Simulation summary

When the Cs2PtSn3 (10-10) surface (P-62m) is calculated with r²SCAN+rVV10, the surface formation energy is 0.3 J/m².
We ran r²SCAN+D4 on the BiCu2SbS4 (100) surface (Cm) and found that its surface formation energy is 0.3 J/m².
We ran DFT-r2SCAN on LiAlS2 (I-42d) and found that its volume is 20 A^3/atom.
When Hf7B10N2 (P-3m1) is calculated with DFT-r2SCAN, the volume is 10 A^3/atom.
When the Li14Pt5B10C10 (0001) surface (R-3m) is calculated with r²SCAN+D4, the work function φ is 6.2 eV.
We ran DFT-HSE06 on monoclinic GeO2 (P21/c) and found that its computed smallest direct gap is 4.15 eV, its computed band gap including spin-orbit coupling is 4.15 eV, its theoretical density is 6.33 g/cm³ and its decomposition energy (negative if stable) is 31 meV per atom. As measured, GeO2 (amorphous) has an optical gap of 5.6 eV (absorption edge, fused glass). As measured, GeO2 (amorphous, vitreous) has a density of 3.637 g/cm³ (298 K). As measured, GeO2 (rutile, P42/mnm) has a band gap of 4.68 eV.
We ran DFT-r2SCAN on Ta2NbBi (P4/nmm) and found that its magnetic moment is 0.0 μ_B/atom.
When Cs3Ga9Al4As10 (Pm-3) is calculated with r²SCAN+rVV10, the magnetic moment is 0.0 μ_B/atom.
We ran DFT-r2SCAN on Mo4Sb2O17 (P-1) and found that its enthalpy of formation is -1.8 eV per atom.
When Ca2MnTiO6 (P21/c) is calculated with DFT-r2SCAN, the maximum local moment m_max is 2.44 Bohr magnetons, the Js is 0.00 T and the energy gain of the FM state over the most stable alternative spin configuration is -17 meV per magnetic atom.
When Tl5Ga11O24 (I4122) (NSP calculation) is calculated with DFT-r2SCAN, the volume is 12 A^3/atom.
We ran DFT-r2SCAN on AgGaSi3H2Br2Cl (C2/m) and found that its volume is 22 A^3/atom.